First-principles data

When tetragonal Ni₆AlAs in P4/mmm, tetragonal is calculated with PET-OMat-S (machine-learned potential), the formation energy is -0.32 eV atom⁻¹.

We ran MACE-MPA-0 (machine-learned potential) on tetragonal WTaNbRu₃ in P4mm, tetragonal and found that its formation energy is -0.13 eV atom⁻¹.

We ran r²SCAN+SOC on hexagonal Mo₂P₃ in P6̄m2, hexagonal and found that its formation energy is -0.61 eV atom⁻¹.

We ran GGA-PBEsol on Au5Ag in P-62m and found that its formation energy is -0.02 eV atom⁻¹.

When hexagonal dimanganese nitride (Mn₂N) in P6₃/mmc, hexagonal is calculated with r²SCAN, the formation energy is -0.09 eV atom⁻¹.

When tetragonal Ti₄WRu₃ in I4/mmm, tetragonal is calculated with HSE06 (remark: doubtful: it includes the strain energy of another functional's geometry), the formation energy is -0.67 eV atom⁻¹.

We ran MACE-MPA-0 (machine-learned potential) on monoclinic TlLiMg₃O₄ in Cm, monoclinic and found that its formation energy is -2.19 eV atom⁻¹.

When rhombohedral Ga₄BAs₄Sb in R3m, rhombohedral is calculated with r²SCAN+D4, the formation energy is -0.16 eV atom⁻¹.

We ran r²SCAN on Eu2Mg4AgAu in Amm2 and found that its formation energy is -0.38 eV atom⁻¹.

We ran GGA-PBEsol on hexagonal Y₂CSe in P6₃/mmc, hexagonal and found that its formation energy is -1.22 eV atom⁻¹.

We ran GGA-PBEsol on LiAg3I4 in I-42m and found that its formation energy is -0.61 eV atom⁻¹.

When ScInCO in P63mc is calculated with MS0, the formation energy is -1.17 eV atom⁻¹.

We ran HSE06 on tetragonal CaCuSn in P4/nmm, tetragonal and found that its formation energy is -0.45 eV atom⁻¹.

When monoclinic AgHg₂InSe₂S₂ in Cm, monoclinic is calculated with r²SCAN, the formation energy is -0.37 eV atom⁻¹.

When Na3GaI4 in I4/mmm is calculated with PET-OMat-S (machine-learned potential), the formation energy is -1.15 eV atom⁻¹.

We ran PET-MAD-S 1.6 (machine-learned potential) on rhombohedral NaIrSe₂ in R3m, rhombohedral and found that its formation energy is -0.69 eV atom⁻¹.

We ran vdW-DF on GaPOS3 in P1 and found that its formation energy is -0.87 eV atom⁻¹.

We ran LAK on cubic CsLiSeO₄ in F4̄3m, cubic and found that its formation energy is -1.62 eV atom⁻¹.

We ran GGA-PBEsol on rhombohedral In₆GaPAs₆ in R3m, rhombohedral and found that its formation energy is -0.19 eV atom⁻¹.

When orthorhombic BaCa₃Ir₂Ag₂N₂ in Fmmm, orthorhombic is calculated with GGA-PBEsol, the formation energy is -0.53 eV atom⁻¹.

When NaGaBr3 in C2/m is calculated with GGA-PBEsol, the formation energy is -1.20 eV atom⁻¹.

We ran GGA-PBEsol on Zr3TaC4 in Cmmm and found that its formation energy is -0.91 eV atom⁻¹.

Experimentally, NaNO2 (Imm2) has a formation enthalpy of -359 kJ/mol, or -0.93 eV/atom (rhombic, 298 K). We ran MS-B86bl on ferroelectric sodium nitrite and found that its formation energy is -0.77 eV atom⁻¹.

We ran r²SCAN+SOC on CsK2Rb2F5 in C2/m and found that its formation energy is -2.88 eV atom⁻¹.

When orthorhombic MgInAl in Imma, orthorhombic is calculated with PET-OMAD-S (machine-learned potential), the formation energy is 0.07 eV atom⁻¹.

When triclinic PtTeCl₂ in P1̄, triclinic is calculated with rev-vdW-DF2 (remark: doubtful), the formation energy is -0.54 eV atom⁻¹.

We ran HSE06 on hexagonal MgAuAs in P6₃mc, hexagonal (remark: doubtful: it includes the strain energy of another functional's geometry) and found that its formation energy is -0.39 eV atom⁻¹.

When hexagonal GaAg₃ in P6̄m2, hexagonal is calculated with LDA, the formation energy is -0.04 eV atom⁻¹.

When trigonal ordered CdSe₀.₅Te₀.₅ in P3m1, trigonal is calculated with LDA, the formation energy is -0.43 eV atom⁻¹.

We ran LAK on hexagonal Mg₄IrCuSn₂ in P6̄m2, hexagonal (remark: doubtful: it includes the strain energy of another functional's geometry) and found that its formation energy is -0.23 eV atom⁻¹.

We ran SevenNet-l3i5 (machine-learned potential) on L21 TiPd₂Sn and found that its formation energy is -0.62 eV atom⁻¹.

When trigonal Zr₂N in P3̄1m, trigonal is calculated with rev-vdW-DF2 (remark: doubtful: it includes the strain energy of another functional's geometry), the formation energy is -1.34 eV atom⁻¹.